Pt2GaSe5F (P21/m) / r²SCAN+rVV10 / magnetic moment 0.00 Bohr magnetons per atom
Ni2Sb2Te5 (P1) / r²SCAN+rVV10 / magnetic moment 0.00 Bohr magnetons per atom
AgAsS (Pnma) / r²SCAN+rVV10 / magnetic moment 0.00 Bohr magnetons per atom
GeN (P3m1) / r²SCAN / magnetic moment 0.00 Bohr magnetons per atom